formula, symmetry, theory, result
W₁₀AgAu, C2/m, EAM (force field), shear modulus (Hill average) 121.0 GPa; Young's modulus (Hill average) 315.3 GPa; Poisson's ratio (Hill average) 0.303; longitudinal speed of sound in a polycrystal 4.867 km/s; transverse speed of sound in a polycrystal 2.587 km/s; elastic Debye temperature 338.7 K
LiAs₃O₈, C2/m, GGA-PBEsol, shear modulus (Hill average) 26.55 GPa; Young's modulus (Hill average) 64.58 GPa; Poisson's ratio (Hill average) 0.216; longitudinal speed of sound in a polycrystal 4.237 km/s; transverse speed of sound in a polycrystal 2.550 km/s; elastic Debye temperature 364.8 K
CaLaZn4, Imm2, PET-OMat-S (machine-learned potential), shear modulus (Hill average) 23.07 GPa; Young's modulus (Hill average) 59.62 GPa; Poisson's ratio (Hill average) 0.292; longitudinal speed of sound in a polycrystal 3.772 km/s; transverse speed of sound in a polycrystal 2.043 km/s; elastic Debye temperature 242.0 K
Ta₂CdCl₆, C2/m, rVV10, shear modulus (Hill average) 10.31 GPa; Young's modulus (Hill average) 27.13 GPa; Poisson's ratio (Hill average) 0.316
Mg₂Cd₄SeTe₅, P3m1, PET-MAD-S 1.6 (machine-learned potential), shear modulus (Hill average) 12.55 GPa; Young's modulus (Hill average) 33.95 GPa; elastic constant C11 58.99 GPa; elastic constant C12 29.04 GPa; elastic constant C13 26.24 GPa; elastic constant C33 64.14 GPa
LiLuC, F-43m, PET-OMAD-S+D3(BJ) (machine-learned potential), shear modulus (Hill average) 55.50 GPa; Young's modulus (Hill average) 149.9 GPa; elastic constant C11 297.0 GPa; elastic constant C12 102.9 GPa; elastic constant C44 37.49 GPa; Poisson's ratio (Hill average) 0.351
Al4P2BiSb, P-4m2, GGA-PBEsol, shear modulus (Hill average) 33.45 GPa; Young's modulus (Hill average) 85.49 GPa; elastic constant C11 118.1 GPa; elastic constant C12 27.08 GPa; elastic constant C13 48.00 GPa
Cd₂Pb₂SnS₅, R3m, r2SCAN meta-GGA, shear modulus (Hill average) 25.98 GPa; Young's modulus (Hill average) 68.99 GPa; elastic constant C11 99.16 GPa; elastic constant C12 51.92 GPa; elastic constant C13 50.25 GPa
Sc₂InAlN₄, R3̄m, GGA-PBEsol, shear modulus (Hill average) 124.0 GPa; Young's modulus (Hill average) 311.6 GPa; elastic constant C11 410.0 GPa; elastic constant C12 133.5 GPa; elastic constant C13 102.3 GPa
Cd₃Zn₃Se₂Te₄, Cm, Stillinger-Weber (force field), shear modulus (Hill average) 24.86 GPa; Young's modulus (Hill average) 64.92 GPa; Poisson's ratio (Hill average) 0.306; longitudinal speed of sound in a polycrystal 3.934 km/s; transverse speed of sound in a polycrystal 2.081 km/s; elastic Debye temperature 225.5 K
Ba4Zn5Bi, C2/m, PET-MAD-S 1.6 (machine-learned potential), shear modulus (Hill average) 11.08 GPa; Young's modulus (Hill average) 29.18 GPa; highest zone-centre vibration of the computed cell 171.4 cm⁻¹; Poisson's ratio (Hill average) 0.317; longitudinal speed of sound in a polycrystal 2.671 km/s; transverse speed of sound in a polycrystal 1.383 km/s
HfZr5N6, P4/mmm, PET-OMat-S (machine-learned potential), shear modulus (Hill average) 128.9 GPa; Young's modulus (Hill average) 327.8 GPa; elastic constant C11 404.6 GPa; elastic constant C12 199.3 GPa; elastic constant C13 116.9 GPa; elastic constant C33 473.8 GPa